Within r2SCAN+rVV10, Eu₂CuTe₄ (P4̄m2, tetragonal) is found to have a calculated SOC-corrected band gap of 0.00 eV.
Pb2BiI (R-3m) was studied in hybrid DFT (HSE06), where its calculated SOC-corrected band gap equals 0.00 eV.
AuSn₆Se₃S₂ (C2/m, monoclinic) was studied in r2SCAN+rVV10, where its calculated SOC-corrected band gap equals 0.00 eV.
La3AuN (Pnma) was studied in r2SCAN+rVV10, where its calculated SOC-corrected band gap equals 0.00 eV.
Within DFT (r2SCAN), Zr₄AgAuC₂ (Amm2, orthorhombic) is found to have a calculated SOC-corrected band gap of 0.00 eV.
Within DFT (r2SCAN), Pt4AgZn8 (Pmm2) is found to have a calculated SOC-corrected band gap of 0.00 eV.
YScIr₂ (Fm3̄m, cubic) was studied in DFT (r2SCAN), where its calculated SOC-corrected band gap equals 0.00 eV.
Within DFT (r2SCAN), UMoC2 (Pnma) is found to have a calculated SOC-corrected band gap of 0.00 eV.
Na3Sr2YbBiAs2 (Amm2) was studied in r2SCAN+rVV10, where its calculated SOC-corrected band gap equals 0.00 eV.
Within DFT (r2SCAN), Mg₄PdAu₅ (P4/mmm, tetragonal) is found to have a calculated SOC-corrected band gap of 0.00 eV.
Within hybrid DFT (HSE06), InSnSbSe (R3m) is found to have a calculated SOC-corrected band gap of 0.00 eV.
Within DFT (r2SCAN), V₂RhPt₅ (Amm2, orthorhombic) is found to have a calculated SOC-corrected band gap of 0.00 eV.